Task: estimate the r²SCAN+rVV10 result for orthorhombic Ag2SnTe2S in Cmc2_1, No. 36.
Answer: maximum electron or hole effective mass over all directions 1.50 m₀

Task: estimate the r²SCAN+rVV10 result for Bi2Sn3Te6 in R-3m.
Answer: maximum electron or hole effective mass over all directions 1.24 m₀